Calculated properties

r2SCAN+rVV10 predicts that Sn₃CdO₄ in P4mm (remark: doubtful: it includes the strain energy of another functional's geometry) has a formation energy per atom of -1.3 eV atom⁻¹.
r²SCAN gives Ga₂Zn₂YCa in P3̄m1 a formation energy per atom of -0.6 eV atom⁻¹.
LAK gives rutile tin dioxide a formation energy per atom of -2.0 eV atom⁻¹. Experimentally, it has a formation enthalpy of -580.7 kJ/mol (tetragonal, 298 K).
SevenNet-l3i5 (machine-learned potential) gives EuNi2Sb2 in I4/mmm a formation energy per atom of -0.6 eV atom⁻¹.
SCAN gives CuCoRhW in F4̄3m (remark: doubtful: it includes the strain energy of another functional's geometry) a formation energy per atom of 0.0 eV atom⁻¹.
DFT-LDA predicts that TaZrHfSe₆ in P3m1 (remark: doubtful: it includes the strain energy of another functional's geometry) has a formation energy per atom of -1.1 eV atom⁻¹.
rMS-RPBEl gives Au₂Cu₇ in P3̄1m (remark: doubtful: it includes the strain energy of another functional's geometry) a formation energy per atom of 0.0 eV atom⁻¹.
r2SCAN+rVV10 predicts that PdAgCu3 in C2/c has a formation energy per atom of 0.0 eV atom⁻¹.
PET-MAD-S 1.6 (machine-learned potential) predicts that Sn₂AuSr in Cmcm has a formation energy per atom of -0.6 eV atom⁻¹.
GGA-PBEsol gives SnFeNbLi in F4̄3m a formation energy per atom of -0.3 eV atom⁻¹.
PET-MAD-S 1.6 (machine-learned potential) gives Bi6Se5 in C2/m a formation energy per atom of -0.2 eV atom⁻¹.
r²SCAN gives CrRbTe₂O₈ in P3̄ a formation energy per atom of -1.4 eV atom⁻¹.
GGA-PBEsol gives MgZn3Cd6S2Te8 in P1 a formation energy per atom of -0.5 eV atom⁻¹.
DFT-LDA predicts that MoReTe4 in P21/m (remark: doubtful: it includes the strain energy of another functional's geometry) has a formation energy per atom of -0.1 eV atom⁻¹.
r²SCAN predicts that Sr2BiNbO6 in C2/m (remark: doubtful: it includes the strain energy of another functional's geometry) has a formation energy per atom of -2.7 eV atom⁻¹.
r²SCAN gives ZnSn₃Te₄ in R3̄m a formation energy per atom of -0.2 eV atom⁻¹.
MACE-MPA-0 (machine-learned potential) predicts that Sc3GaO in Pm-3m has a formation energy per atom of -1.6 eV atom⁻¹.
GGA-PBEsol gives TlNi₃Y₂Ge₄ in P4̄m2 a formation energy per atom of -0.6 eV atom⁻¹.
GGA-PBEsol predicts that VMg₂PN₄ in Fmm2 has a formation energy per atom of -0.8 eV atom⁻¹.
MACE-MPA-0 (machine-learned potential) predicts that Co₂RhIrZr₄ in Amm2 has a formation energy per atom of -0.5 eV atom⁻¹.
GGA-PBEsol gives MgCa₃C₆ in Pm a formation energy per atom of 0.0 eV atom⁻¹.
GGA-PBEsol gives Sr3MnFeO7 in Cmmm a formation energy per atom of -2.4 eV atom⁻¹.
PET-OMat-S (machine-learned potential) gives V3MoGe8 in Immm a formation energy per atom of -0.1 eV atom⁻¹.
HSE predicts that Al₂Cu₃Ti in P6₃/mmc has a formation energy per atom of -0.2 eV atom⁻¹.
r²SCAN gives Cu2HgSnSeTe3 in Ama2 a formation energy per atom of -0.2 eV atom⁻¹.
BEEF-vdW gives Sn₂AuSrGe in I4mm a formation energy per atom of -0.4 eV atom⁻¹.
vdW-DF gives ZnTlI₃ in C2/m (remark: doubtful: it includes the strain energy of another functional's geometry) a formation energy per atom of -1.0 eV atom⁻¹.
GGA-PBEsol predicts that Na₂CsP in R3m has a formation energy per atom of -0.3 eV atom⁻¹.
r²SCAN gives SrCaF4 in Cmcm a formation energy per atom of -4.1 eV atom⁻¹.
GGA-PBEsol predicts that Ta₄Li₃RbO₁₂ in Im3̄ has a formation energy per atom of -2.7 eV atom⁻¹.
HSE gives Ce₄Pt₃GeIn₂ in Amm2 a formation energy per atom of -1.1 eV atom⁻¹.
GGA-PBEsol gives Ag2MnTeO6 in R3 a formation energy per atom of -1.0 eV atom⁻¹.